First-principles data

An O atom (bonded to 4 In; 2.90 Å from the defect) at an O vacancy holding one H (charge +1; as H on metal; the missing O was bonded to 3 In and 1 Zn; nearest metals In at 2.2 Å, In at 2.3 Å, Zn at 2.5 Å, In at 2.6 Å and Ga at 3.3 Å) in amorphous In-Ga-Zn oxide (In:Ga:Zn = 4:1:1) was studied in r2SCAN (remark: such values missed their lab check; a learned potential made the glass), where its nuclear quadrupole coupling constant C_Q of ¹⁷O equals -1.60 MHz and its EFG asymmetry parameter η equals 0.86. An O atom (bonded to 3 In and 1 Zn; 3.93 Å from the defect) at interstitial H (charge -1; as a hydroxyl; nearest metals Zn at 2.5 Å, In at 2.6 Å, In at 2.9 Å, In at 2.9 Å and In at 3.0 Å) in a-In-Zn-O (cation ratio In:Zn = 5:1) was studied in r2SCAN (remark: such values missed their lab check; a learned potential made the glass; it may ionize in a larger cell; metals trap two of the electrons, and in HSE06 such forms are almost never as stable as charge +1), where its nuclear quadrupole coupling constant C_Q of ¹⁷O equals 2.65 MHz and its EFG asymmetry parameter η equals 0.55.